| Crystal | Case | Functional | Remark | Result |
|---|---|---|---|---|
| the gas-phase reaction SiCl3(NH2) → SiCl2(NH2) + Cl | - | a collision-limit estimate on ωB97M(2)//PBE0-D3(BJ) | not checked against measurements | log10 of an upper bound on the high-pressure rate constant in s⁻¹ (200 °C) -34.3; log10 of an upper bound on the high-pressure rate constant in s⁻¹ (300 °C) -25.3; log10 of an upper bound on the high-pressure rate constant in s⁻¹ (400 °C) -19.0 |
| gas-phase dissociation TaCl3(OtBu) → TaCl3 + OtBu | - | ωB97M-V//ωB97X-D3(BJ) | not checked against measurements; a ground state's spin is unsure; spin-contaminated | bond dissociation energy at 0 K 4.62 eV |
| amorphous oxide with a metal composition of In:Ga:Zn = 10:1:1 | O atom (bonded to 2 In and 2 Zn; 2.55 Å from the defect) at interstitial H (charge -1; as a hydroxyl; nearest metals In at 2.5 Å, In at 2.6 Å, In at 2.8 Å, In at 2.8 Å and Zn at 3.4 Å) | HSE06 on r²SCAN geometries | such values missed their lab check; a learned potential made the glass; it may ionize in a larger cell; metals trap two of the electrons, and in HSE06 such forms are almost never as stable as charge +1 | quadrupole coupling C_Q of ¹⁷O 1.79 MHz |
| hydroxylated monoclinic HfO2(001), with 7.6 bridging OH per nm², after replacing 0.9 OH per nm² by Cl | 1.05 nm² cell | HSE06//r²SCAN+rVV10 | - | highest occupied level of the slab's upper half (relative to vacuum) -7.79 eV; lowest unoccupied level of the slab's upper half (relative to vacuum) -2.20 eV |
| cod/Pt(111) | 1.69 nm² cell, cod: 1,5-cyclooctadiene | RPBE//rev-vdW-DF2 | not checked against measurements; at best metastable in rev-vdW-DF2; a forced packing, past saturation | mean adsorption energy per adsorbate (negative if bound) (4.7 per nm²) 2.92 eV |
| clean (110) surface of molybdenum | reaction Mo-[C5H13O2Si]* + MoO2Cl2 → Mo-MoOCl2(O[C5H13O2Si])* at a full inhibitor layer of trimethoxy(propyl)silane (bound by Si(nPr)(OMe)3 → SiC5H13O2* + CH2O* + ½ H2; 2.0 per nm²), 1.54 nm² cell, gas at 10 Pa | transition-state theory on r²SCAN+rVV10 | not checked against measurements; from a constrained structure, not a true saddle; the adsorbed precursor is ionized, so this holds only at about one per cell; the top may be a constrained point on the way into the layer; with estimated vibrations | log10 of the prefactor of the reaction from the adsorbed state in s⁻¹ (400 °C) 12.2; log10 of the rate constant of the reaction from the adsorbed state in s⁻¹ (400 °C) 9.3 |
| reaction Ru(EtCp)* + O* → Ru(cyclo[C(CH2CH2)CHCHCHCH])* + OH* on Ru(10-11) | - | r²SCAN+rVV10//rev-vdW-DF2 | this method puts whole depositions too far uphill | reaction energy (each species adsorbed separately) 0.25 eV |
| OH-covered amorphous InGaZnO4 (6.9 nm⁻²) | etch step *Zn + *OH + HI(g) → *Zn-I + H2O(g) (HI turning OH into H2O, with its I going to Zn), 1.16 nm² cell | r²SCAN+rVV10 | not checked against measurements; no saddle was found; one patch of a glass that a learned potential made; the barrier from the intact adsorbed state is unknown; the surface is metastable, as it has a lower form | activation barrier (from the start of the path) 0.00 eV; overall barrier (largest rise from any state to a later one, desorption included) 0.29 eV |
| gas-phase reaction Ge(acnac)2 → Ge(acnac) + acnac | acnac: 4-methylamino-3-penten-2-onato | ωB97M-V//PBE0-D3(BJ) | not checked against measurements | bond dissociation enthalpy at 298 K 305.5 kJ/mol; Gibbs energy of reaction at 298 K and 1 bar 239 kJ/mol; Gibbs energy of reaction at 500 K and 1 bar 193 kJ/mol; Gibbs energy of reaction at 700 K and 1 bar 148 kJ/mol |
| cubic STO | titanium-site tungsten | DFT-HSE06 | - | distance from the W atom to its nearest neighbour, O (charge +2) 1.90 Å; displacement of the W atom from the lattice site (charge +2) 0.00 Å |
| 4H-SiC(000-1) with bilayer-height steps and H termination away from the reaction site | reaction CH3* + H* → CH2* + H2(g) (elimination from an adsorbed fragment; the group's H leaves with the other site's H, and its C atom bonds to that site) at an atom of a step's edge and a top atom bonded to it (Si-CH3 and C-H), 2.62 nm² cell | rev-vdW-DF2//r²SCAN+rVV10 | not checked against measurements | reaction energy (to the separated products) 3.08 eV; reaction energy (to the adsorbed products, before desorption) 3.01 eV; desorption energy of the gaseous product 0.07 eV |
| H-terminated Si(100)-(2×1) (one H per dimer atom) | reacted GaCl3 (inserted into a surface Si-Si bond), coverage 0.85 per nm² | r²SCAN on r²SCAN+rVV10 geometries | other products may be lower | shift of the vacuum level by the adsorbate (relative to the adsorbate-free surface) 0.98 eV |